Computed values

hexagonal intermetallic CaMg6La (P-6m2) by HSE06 → N(E) within ~0.2 eV of E_F 0.718 states/eV per atom
tetragonal intermetallic Au5CoNi2 (I4/mmm) by SOGGA → N(E) within ~0.2 eV of E_F 1.131 states/eV per atom, spin polarisation near the Fermi level -70.15 %, highest spin moment of any atom 1.797 μ_B
trigonal strontium iron sulfide SrFe2S6 (P-31m) by rev-vdW-DF2 → N(E) within ~0.2 eV of E_F 0.460 states/eV per atom
tetragonal intermetallic La5Ag4Al (P4/mmm) by LAK → N(E) within ~0.2 eV of E_F 0.873 states/eV per atom